First-principles data

Li2InGaSe4 in Pm / PBE / energy of mixing from LiInSe2 and LiGaSe2 in the R3m structure 0.816 meV/atom